Calculated properties

## surface reaction cyclo[C(CHCH₂)CHCHCHCH](ads) → cyclo[C(CHCH)CHCHCHCH](ads) + H(ads) on Ru(101̄1)
rev-vdW-DF2 results
remark: this method missed its lab check
activation barrier relative to the adsorbed reactant: 0.42 eV

## reaction Mo(C6H6)2* → Mo(cyclo[CCHCHCHCHCH])(C6H6)* + H* on Mo(110) precovered with 9.1 NH per nm², surface cell area 1.75 nm²
rev-vdW-DF2 results
remark: this method missed its lab check on clean surfaces' barriers; the layer rearranges into a higher form than its reference, and a lower one may exist; the barrier may be too high, as the path starts above the reactants' lowest state
activation barrier relative to the adsorbed reactant: 0.72 eV

## reaction Al(EtCp)(CH3)2* → Al(EtCp)(CH3)* + CH3* on Al/Ir-terminated IrAl(110)
rev-vdW-DF2 results
remark: this method missed its lab check
activation barrier relative to the adsorbed reactant: 0.31 eV
transition-state energy relative to the gas-phase reactant: -2.85 eV

## the reaction AlH* → Al* + H* on Al/Rh-terminated RhAl(110)
r²SCAN+rVV10//rev-vdW-DF2 results
remark: the same calculation in rev-vdW-DF2 missed its lab check
activation barrier relative to the adsorbed reactant: 0.37 eV

## the reaction SiH3SiH* → SiH3* + SiH* on Si-terminated Mo5Si3(110)
RPBE//rev-vdW-DF2 results
remark: the saddle is mainly another motion than the bond's breaking
activation barrier relative to the adsorbed reactant: 0.62 eV

## dissociation of adsorbed Ta(CH₃O) into adsorbed Ta and adsorbed CH₃O on the Al-terminated Al₃Ta(110) surface
r²SCAN+rVV10//rev-vdW-DF2 results
remark: the same calculation in rev-vdW-DF2 missed its lab check
activation barrier relative to the adsorbed reactant: 1.25 eV

## SiCl₃CH₃* → SiCl₂CH₃* + Cl* on the Si-terminated (101̄1) surface of hexagonal MoSi₂
optB88-vdW//rev-vdW-DF2 results
remark: the same calculation in rev-vdW-DF2 missed its lab check
activation barrier relative to the adsorbed reactant: 0.93 eV
transition-state energy relative to the gas-phase reactant: 0.35 eV

## Al(CH₃)₂Cl* → Al(CH₃)Cl* + CH₃* on Al-terminated RuAl(100)
r²SCAN+rVV10//rev-vdW-DF2 results
remark: the same calculation in rev-vdW-DF2 missed its lab check
activation barrier relative to the adsorbed reactant: 1.20 eV
transition-state energy relative to the gas-phase reactant: -0.75 eV

## bond scission of adsorbed WOF₃ that gives WOF₂* and F* on tungsten (110)
RPBE//rev-vdW-DF2 results
activation barrier relative to the adsorbed reactant: 0.76 eV

## bond scission of adsorbed CCH₂CH₂C that gives CCH₂CHC* and H* on iridium (211)
RPBE//rev-vdW-DF2 results
activation barrier relative to the adsorbed reactant: 1.08 eV

## reaction Mo(CH3NCH2)(N(CH3)2)* → Mo(N(CH3)2)* + CH3NCH2* on Si-terminated Mo3Si(110)
rev-vdW-DF2 results
remark: this method missed its lab check
activation barrier relative to the adsorbed reactant: 1.20 eV

## SiClCH₂CHCH₂* → CH₂CHCH₂* + SiCl* on Si-terminated NiSi₂(111)
rev-vdW-DF2 results
remark: this method missed its lab check
activation barrier relative to the adsorbed reactant: 0.70 eV

## decomposition of *CH₂OH to *CH₂ and *OH over ScSi(010) terminated by both Sc and Si (lattice constants c < a < b)
r²SCAN+rVV10//rev-vdW-DF2 results
remark: the same calculation in rev-vdW-DF2 missed its lab check
activation barrier relative to the adsorbed reactant: 0.70 eV

## reaction cyclo[CH(SiH)CHCHCHCH]* → (Cp)* + SiH* on Ni/Si-terminated NiSi(111)
r²SCAN+rVV10//rev-vdW-DF2 results
remark: the same calculation in rev-vdW-DF2 missed its lab check
activation barrier relative to the adsorbed reactant: 0.57 eV

## reaction Ni(CH3CH(CH3)NC(CH3)NC(CH3)CH3)(iPr-amd)* → Ni(iPr-amd)* + CH3CH(CH3)NC(CH3)NC(CH3)CH3* on Al/Ni-terminated NiAl(110), iPr-amd: N,N'-diisopropylacetamidinate
r²SCAN+rVV10//rev-vdW-DF2 results
remark: the same calculation in rev-vdW-DF2 missed its lab check
activation barrier relative to the adsorbed reactant: 1.06 eV

## reaction COH* → OH* + C* on N-terminated ε-TaN(10-11)
RPBE//rev-vdW-DF2 results
activation barrier relative to the adsorbed reactant: 0.77 eV

## the reaction Ti(CH3CH(CH3)O)* → Ti* + CH3CH(CH3)O* on N/Ti-terminated TiN(100)
optB88-vdW//rev-vdW-DF2 results
remark: the same calculation in rev-vdW-DF2 missed its lab check
activation barrier relative to the adsorbed reactant: 1.39 eV

## bond scission of adsorbed CH₃CC that gives CH₂CC* and H* on cobalt (0001)
RPBE//rev-vdW-DF2 results
activation barrier relative to the adsorbed reactant: 0.93 eV

## bond scission of adsorbed SiI(CH₃)₃ that gives Si(CH₃)₃* and I* on copper (111)
r²SCAN+rVV10//rev-vdW-DF2 results
remark: the same calculation in rev-vdW-DF2 missed its lab check
activation barrier relative to the adsorbed reactant: 0.65 eV
transition-state energy relative to the gas-phase reactant: -0.20 eV

## the reaction C2H5* → CH3* + CH2* on Al-terminated θ-CuAl2(001)
r²SCAN+rVV10//rev-vdW-DF2 results
remark: the same calculation in rev-vdW-DF2 missed its lab check
activation barrier relative to the adsorbed reactant: 1.64 eV

## the reaction Al(N(CH3)2)3I* → Al(N(CH3)2)3* + I* on Al/Sc-terminated Al3Sc(111)
rev-vdW-DF2 results
remark: this method missed its lab check
activation barrier relative to the adsorbed reactant: 0.35 eV

## reaction CHC* → CH* + C* on Co/Si-terminated CoSi(100) precovered with 12.8 Si per nm², surface cell area 1.17 nm²
RPBE//rev-vdW-DF2 results
remark: the barrier may be too high, as the path starts above the reactants' lowest state
activation barrier relative to the adsorbed reactant: 1.20 eV
difference in gas-referenced transition-state energy between the covered and clean surfaces (covered − clean): -0.38 eV

## the reaction SiH3OCH(CH2N(CH3)2)(CH3)* → SiH2OCH(CH2N(CH3)2)(CH3)* + H* on Ni-terminated δ-Ni2Si(100) (axes b < a < c)
RPBE//rev-vdW-DF2 results
remark: it probably has a faster way to split
activation barrier relative to the adsorbed reactant: 0.03 eV
transition-state energy relative to the gas-phase reactant: -1.45 eV

## splitting of chemisorbed WOF into adsorbed WO and a fluorine adatom on Si-terminated WSi₂(112) with the tetragonal structure
RPBE//rev-vdW-DF2 results
activation barrier relative to the adsorbed reactant: 0.95 eV